Simulation summary

| Crystal | Theory | Remark | ΔE_r (each adsorbed species calculated separately) [eV] |
|---|---|---|---|
| the reaction CH3C(CH)C(CH2)CH3* → CH3C(C)C(CH2)CH3* + H* on Ru(0001) | r²SCAN+rVV10//rev-vdW-DF2 | not checked against measurements | -0.37 |